interstitial H in a stack of amorphous HfO2 between TiN(001) electrodes (8.6 Å from the electrode's outer plane at interface 1, in the amorphous HfO2, 8.6×10¹³ per cm²) was studied in r2SCAN (remark: one site in one model; only one void was searched; not checked against measurements), where its formation energy with E$_F$ at the electrode Fermi level, relative to H$_2$ molecules equals 0.54 eV.
Within PBEsol, an extra H atom at an interstitial site in a stack of monoclinic ZrO$_2$(010) between TiN(001) electrodes (1.9 Å from the outermost atomic plane of the electrode at interface 1, 9.2×10¹³ cm⁻²) (remark: one site in one model; the defect moves or rebonds away from this site; not checked against measurements) is found to have a formation energy with E$_F$ at the electrode Fermi level, relative to H$_2$ molecules of -0.19 eV.
the Hf site occupied by Si in a stack of amorphous HfO$_2$ between two TaN(001) contacts (at interface 1, 2.4 Å away from the last atomic plane of the electrode, bonded to 1×N and 6×O, 8.0×10¹³ cm⁻²) was studied in LAK (remark: one site in one model; includes a wider rearrangement of the stack; not checked against measurements), where its formation energy at the electrode Fermi level, referenced to Si and hcp Hf equals 2.77 eV.
an O vacancy in a stack of amorphous HfO$_2$ sandwiched between W(110) electrodes, with an excess of 6.2 O per nm² (site in the amorphous HfO$_2$ film with 3 Hf bonds, 9.6 Å from the electrode's outermost plane at interface 1, 8.8×10¹³ cm⁻²) was studied in r2SCAN (remark: one site in one model; only metastable here; not checked against measurements), where its formation energy with E$_F$ at the electrode Fermi level, relative to O$_2$ molecules equals 6.75 eV, its reaction energy for O scavenging from this site by the electrode, interstitial incorporation in its interior (negative = exothermic) equals 6.82 eV and its O transfer energy from this site to the nearer interface (negative = favourable) equals 2.73 eV.
oxygen vacancy defect in an amorphous Al$_2$O$_3$ capacitor with top and bottom Mo(110) electrodes (site in the amorphous Al$_2$O$_3$ film with 3 Al bonds, 8.9 Å from the electrode's outermost plane at interface 1, 8.9×10¹³ cm⁻²) was studied in HSE06 (remark: one site in one model; not checked against measurements), where its formation energy with E$_F$ at the electrode Fermi level, relative to O$_2$ molecules equals 6.51 eV, its reaction energy for O scavenging from this site by the electrode, interstitial incorporation in its interior (negative = exothermic) equals 6.10 eV and its O transfer energy from this site to the nearer interface (negative = favourable) equals 2.35 eV.
an O vacancy in a stack of amorphous Ta2O5 between TiN(001) electrodes with 5.2 more O per nm² (4.2 Å from the electrode's outer plane at interface 2, in the amorphous Ta2O5, at a site bonded to 2 Ta, 8.6×10¹³ per cm²) was studied in HSE06 (remark: one site in one model; only metastable here; not checked against measurements), where its formation energy with E$_F$ at the electrode Fermi level, relative to O$_2$ molecules equals 5.78 eV, its E$_{scav}$ of this O onto an interior N site of the electrode, that N pushed towards or into the interface (negative = favourable) equals 6.00 eV, its energy to transfer this site's O onto an already vacant N site of the electrode (negative if energetically favourable) equals 1.51 eV and its O transfer energy from this site to the nearer interface (negative = favourable) equals 3.04 eV.